Calculated properties

## Sr8S2Te5Se [Immm, #71]
DFT (r2SCAN) results
E_form: -2.13 eV per atom

## Ge3Si [I-42d], (110) surface, 7.9 Å film, hydrogen-capped
DFT (r2SCAN) results
ionization potential (IP): 4.62 eV